Calculated properties

[r2SCAN+rVV10] KNaSc2Te4 (R-3m): volume per atom = 30.2 Å3/atom
[PBEsol] LiGaMo2O8 (P-1): ΔE_f = -2.03 eV/atom
[G₀W₀@HSE06] NH4I7 (R3m), start: HSE06: minimum direct G0W0 band gap (HSE06 starting point) = 2.56 eV, smallest vertical gap relative to the band gap E_g, both from HSE06-based G₀W₀ = 0.00 eV
[r2SCAN+rVV10] Gd2RuC2Br (Amm2): magnetization M = 2.47 μB per atom